compound; space group; case; theory; result
YPt3(100) deposited on Rh(100); -; -; r2SCAN+rVV10; "ideal work of separation 4.64 J m⁻²; shortest interatomic distance across the interface 2.69 angstrom; work function of YPt3 minus that of Rh 0.130 eV"
MnS(100)/SnO2(100) heterojunction; -; -; r2SCAN+rVV10 with HSE06 band edges; "valence band offset (MnS relative to SnO2) 2.97 eV; conduction band offset (MnS relative to SnO2) 2.94 eV"
Zn3TeS2; Cc; (33-1) surface; r2SCAN; surface formation energy 0.4 J m⁻²
RuGa2(001) deposited on BaCl2(001); -; -; r2SCAN+rVV10; "ideal work of separation 0.631 J m⁻²; shortest interatomic distance across the interface 2.61 angstrom; interfacial dipole energy 0.926 eV"